First-principles data

PtSi in Pnma, using the NiSi cell parameters | DFT-PBEsol | density of states within about 0.4 eV of the Fermi energy 0.208 states/eV per atom
WSeTe in Pm, (001) biaxial strain, ε∥ = +2%, ε⊥ = 0 | optB88-vdW | density of states within about 0.4 eV of the Fermi energy 0.304 states/eV per atom | strain energy 12.36 meV atom⁻¹ | half-trace of the in-plane stress tensor (compression negative) 3.632 GPa
Cu2MgO3 in Pmmn, (001) biaxial strain, ε∥ = +3%, ε⊥ = 0 | DFT-PBEsol | density of states within about 0.4 eV of the Fermi energy 0.368 states/eV per atom | strain energy 15.73 meV atom⁻¹ | half-trace of the in-plane stress tensor (compression negative) 8.368 GPa
IrCo2RuSi8 in R3m | DFT-PBE | density of states within about 0.4 eV of the Fermi energy 0.379 states/eV per atom
AuCoSe4 in P2_1/c, biaxially strained by -2% in the (001) plane | DFT (LDA) | density of states within about 0.4 eV of the Fermi energy 0.543 states/eV per atom
Co2Ta9S6 in P-62m | WC | density of states within about 0.4 eV of the Fermi energy 0.513 states/eV per atom
Al3B5Sb8 in P3m1 | r²SCAN+rVV10 | density of states within about 0.4 eV of the Fermi energy 0.349 states/eV per atom
Al3Zr3C5 in P6_3/mmc, using the Ti3Al3C5 cell parameters | DFT-PBEsol | density of states within about 0.4 eV of the Fermi energy 0.087 states/eV per atom
PbSi5Ge6 in Cm | WC | density of states within about 0.4 eV of the Fermi energy 0.069 states/eV per atom
Hf2S2SeTe in Cm, [010], [100] shear strain component = +0.75% | rev-vdW-DF2 | density of states within about 0.4 eV of the Fermi energy 0.185 states/eV per atom | strain energy 0.063 meV atom⁻¹ | shear stress 0.110 GPa
Bi3Ag5Sb4 in Pmm2 | WC | density of states within about 0.4 eV of the Fermi energy 0.405 states/eV per atom
AlB5N5P in P3m1 | r²SCAN+D3(BJ) | density of states within about 0.4 eV of the Fermi energy 0.143 states/eV per atom